Calculated properties

Task: estimate the r2SCAN+rVV10 result for (dimethylamino)trimethylsilane adsorbed on NiSi(010) without adsorbates, in the Pnma convention that takes b as the shortest axis (simulation cell cross-section 1.13 nm²) (remark: not checked against measurements; the slab has a lower form).
Answer: molecular adsorption energy (negative if bound) -1.54 eV

Task: estimate the scalar-relativistic r2SCAN result for an isolated neutral Rh–Cd atom pair (lowest-energy electronic state found).
Answer: energy of the next electron configuration found above the lowest (1.1 Å apart) 0.49 eV, energy of the next electron configuration found above the lowest (1.2 Å apart) 0.68 eV, energy of the next electron configuration found above the lowest (1.3 Å apart) 0.89 eV, energy of the next electron configuration found above the lowest (1.8 Å apart) 0.25 eV, energy of the next electron configuration found above the lowest (2 Å apart) 0.18 eV and energy of the next electron configuration found above the lowest (2.2 Å apart) 0.32 eV

Task: estimate the transition-state theory on rev-vdW-DF2//r2SCAN+rVV10 result for the reaction HfCl4 → HfCl3* + Cl* at a full inhibitor layer of (dimethylamino)trimethylsilane (bound by SiMe3(NMe2) → SiC5H14N* + ½ H2; 2.0 per nm²), less one molecule per cell, on clean W(110) surface (1.48 nm² surface unit cell, gas-phase pressure of 10 Pa) (remark: not checked against measurements; with estimated vibrations).
Answer: Arrhenius activation energy of the reaction from the adsorbed state (250 °C) 0.29 eV, log10 of the rate constant of the reaction from the adsorbed state in s⁻¹ (250 °C) 10.3, log10 of the reverse rate constant in s⁻¹ (250 °C) 12.0 and log10 of the forward rate per site in s⁻¹, ignoring the reverse reaction (250 °C) 4.1

Task: estimate the PBE0-D3(BJ)//ωB97X-D3(BJ) result for gaseous TiH2 (name: titanium dihydride) (remark: not checked against measurements).
Answer: vertical ionization energy 7.71 eV, adiabatic ionization energy (the cation is rearranged) 6.86 eV and vertical electron affinity 0.47 eV